First-principles data

We ran DFT-r2SCAN on the (011) surface of K3GeO3(NH2) (space group P-1) (ending in H over K) and found that its outward displacement of the outermost H atoms relative to the slab centre is -0.03 Å.